When Ru in #225 is calculated with EAM (force field), the GH is 208.9 GPa, the Young's modulus (Voigt–Reuss–Hill average) is 516.3 GPa, the E − E_hcp is 152.2 meV/atom, the isotropic Poisson ratio (VRH) is 0.236, the speed of sound (longitudinal, polycrystalline) is 7.179 km s⁻¹ and the vt (polycrystal) is 4.220 km s⁻¹. In the lab, Ru (P63/mmc) shows a shear modulus of 172.7 GPa, a Young's modulus of 414 GPa (static) and a longitudinal speed of sound of 6.534 km/s (298 K). In the lab, Ru (hcp, P63/mmc) shows a Poisson's ratio of 0.251 and a transverse speed of sound of 3740 m/s.
We ran MACE-MPA-0 (machine-learned potential) on ScInN2 in C2/m and found that its GH is 107.3 GPa, its Young's modulus (Voigt–Reuss–Hill average) is 267.4 GPa, its isotropic Poisson ratio (VRH) is 0.246, its speed of sound (longitudinal, polycrystalline) is 7.064 km s⁻¹, its vt (polycrystal) is 4.101 km s⁻¹ and its θD^el is 588.2 K.